First-principles data

| formula | symmetry | method | volume per atom [A^3/atom] |
|---|---|---|---|
| NaBa4Pu3O12 | #12 | r2SCAN | 16.4 |
| K2(O2)Cl | #139 | r2SCAN | 20.4 |